YNbNi (Pmmn) by r2SCAN -> reflectivity (450 nm) 52 %, reflectivity (550 nm) 58 %, reflectivity (633 nm) 60 %, reflectivity (650 nm) 61 %
SnAsSe3 (P63mc) by r2SCAN+rVV10 -> reflectivity (450 nm) 50 %, reflectivity (550 nm) 52 %, reflectivity (633 nm) 54 %, reflectivity (650 nm) 55 %